Simulation summary

trigonal Ag₅Cu (space group P3̄m1), Pt-for-Cu substitution, 1-in-4 replacement by r²SCAN → lattice parameter a 2.864 Å, unit-cell parameter c 13.93 Å, average distance from the dopant site to its 12 nearest neighbors 2.811 Å, relative change in mean atomic volume 0.608 %